Calculated properties

With MVS, we obtain for CrN [I4/mmm] a DOS within ~0.4 eV of EF of 0.211 states/eV per atom and a maximum local spin moment of 2.678 μB. In the lab, CrN (phase not stated) shows an ordered moment of 2.4 μB (for Cr, 77 K).